Computed values

1. AlMo(OH)$_6$ (R3): r2SCAN+U+rVV10 theoretical density 3.47 g/cm3, energy relative to the most stable decomposition products 15 meV atom⁻¹
2. rock-salt AgF (Fm-3m): DFT-PBE theoretical density 6.64 g/cm3, energy relative to the most stable decomposition products -8 meV atom⁻¹, cohesion energy 2.77 eV atom⁻¹, Fermi-level density of states 0.17 per eV per atom [expt.: density = 7.076 g/cm³ (293 K), cohesive energy = 571 kJ/mol (heats of formation)]